Compound, Space group, Functional, Average volume per atom [Å³ per atom]
Ti3C2, C2/m, PET-MAD-S 1.6 (machine-learned potential), 12.2
W3VCN, Imm2, HSE06, 11.6